Computed values

## copper aluminum oxide (P4mm)
PBE results
min. optical phonon freq. at Γ (imag. as negative): -322.0 cm-1

## Ge2As2Te5 (P-3m1), +2.4% biaxial strain in the (0001) plane
rVV10 results
min. optical phonon freq. at Γ (imag. as negative): -92.96 cm-1

## Cu3Co (Cmme)
PET-OMat-S (machine-learned potential) results
min. optical phonon freq. at Γ (imag. as negative): -97.73 cm-1

## Al3P2As (I-4m2)
PBEsol results
min. optical phonon freq. at Γ (imag. as negative): 101.8 cm-1
average electronic part of the relative permittivity: 8.716
static refractive index n(0) averaged over directions: 2.952

## CdCoF4 (Cmmm), on the lattice of MgCoF4
PET-OMat-S (machine-learned potential) results
min. optical phonon freq. at Γ (imag. as negative): -142.6 cm-1

## InScO3 (P63/mmc)
LDA results
min. optical phonon freq. at Γ (imag. as negative): 70.05 cm-1

## InH3O3 (P63/m)
PBEsol results
min. optical phonon freq. at Γ (imag. as negative): -40.15 cm-1
average electronic part of the relative permittivity: 3.255
static refractive index n(0) averaged over directions: 1.804
double refraction (n_e − n_o): 0.188
experiment: InH3O3 (dzhalindite, Im-3): refractive index 1.716 (at 589 nm)

## ordered CdS0.5Se0.5 (P4/mmm), +1.6% uniaxial strain along [001], other dimensions held
PBEsol+SOC results
min. optical phonon freq. at Γ (imag. as negative): 38.40 cm-1

## AlSc2B3N6 (P-6)
PET-OMAD-S+D3(BJ) (machine-learned potential) results
min. optical phonon freq. at Γ (imag. as negative): -220.5 cm-1

## ordered Ge0.25Si0.75 (R3m), +1.2% biaxial strain in the (0001) plane
PBEsol results
min. optical phonon freq. at Γ (imag. as negative): 89.27 cm-1

## 2H-Si0.5Ge0.5, +1.2% biaxial strain in the (11-20) plane
Tersoff (force field) results
min. optical phonon freq. at Γ (imag. as negative): 126.6 cm-1

## trigonal tellurium, -0.75% biaxial strain in the (0001) plane
PBE+D3(BJ) results
min. optical phonon freq. at Γ (imag. as negative): 81.58 cm-1

## ordered Mg0.5Zn0.5GeO3 (R3)
r2SCAN+rVV10 results
min. optical phonon freq. at Γ (imag. as negative): 142.9 cm-1

## 2H-silicon, -0.5% biaxial strain in the (10-10) plane
LAK results
min. optical phonon freq. at Γ (imag. as negative): 131.4 cm-1

## ordered In0.5Ga0.5P0.5Sb0.5 (R3m)
MACE-MPA-0 (machine-learned potential) results
min. optical phonon freq. at Γ (imag. as negative): 47.40 cm-1

## beta1-ZnPd, +1.6% uniaxial strain along [001]
PBE results
min. optical phonon freq. at Γ (imag. as negative): 149.3 cm-1

## TiCo2Mn (Fm-3m)
PET-OMat-S (machine-learned potential) results
min. optical phonon freq. at Γ (imag. as negative): 206.1 cm-1

## Ba2CuS3 (P-6)
SevenNet-0 (machine-learned potential) results
min. optical phonon freq. at Γ (imag. as negative): 46.74 cm-1

## ScInN2 (Pmmn)
PET-MAD-S 1.6 (machine-learned potential) results
min. optical phonon freq. at Γ (imag. as negative): 120.9 cm-1

## Ni2KSe2 (I4/mmm), +2% biaxial strain in the (001) plane
PET-MAD-S 1.6 (machine-learned potential) results
min. optical phonon freq. at Γ (imag. as negative): -51.47 cm-1

## Li2GaAlGe2 (R3m), +5.4% shear strain between [11-20] and [0001]
PBE results
min. optical phonon freq. at Γ (imag. as negative): 59.36 cm-1

## barium iron tantalate (P4/mmm)
PET-OMat-S (machine-learned potential) results
remark: not the ground state
min. optical phonon freq. at Γ (imag. as negative): 57.44 cm-1

## AlGa6Sb7 (Cm)
PET-OMat-S (machine-learned potential) results
min. optical phonon freq. at Γ (imag. as negative): 49.41 cm-1

## MoSiC2 (P63mc), +2% biaxial strain in the (0001) plane, other dimensions held
MACE-MPA-0 (machine-learned potential) results
min. optical phonon freq. at Γ (imag. as negative): 87.72 cm-1

## AlCoRuTa (P4mm)
PET-OMat-S (machine-learned potential) results
min. optical phonon freq. at Γ (imag. as negative): 140.7 cm-1

## ordered WS1.5Se0.5 (P-3m1), -1.2% biaxial strain in the (0001) plane
SevenNet-0+D3(BJ) (machine-learned potential) results
min. optical phonon freq. at Γ (imag. as negative): 16.41 cm-1

## Sn2CuAu (P-31m)
PET-OMat-S (machine-learned potential) results
min. optical phonon freq. at Γ (imag. as negative): 53.48 cm-1

## tin selenide, sheet, -2% biaxial strain in its plane
PET-OMat-S (machine-learned potential) results
min. optical phonon freq. at Γ (imag. as negative): 15.62 cm-1

## GaIn2Sb2As (Cm)
PBE results
min. optical phonon freq. at Γ (imag. as negative): 43.65 cm-1

## Ga2Th (P6/mmm), -0.75% biaxial strain in the (0001) plane
PET-OMat-S (machine-learned potential) results
min. optical phonon freq. at Γ (imag. as negative): 64.57 cm-1

## TiHf2NbO8 (P2)
MACE-MPA-0 (machine-learned potential) results
min. optical phonon freq. at Γ (imag. as negative): 80.69 cm-1

## Cd2MgPAs (P3m1), +3.6% uniaxial strain along [11-20]
PBE+D3(BJ) results
min. optical phonon freq. at Γ (imag. as negative): 77.43 cm-1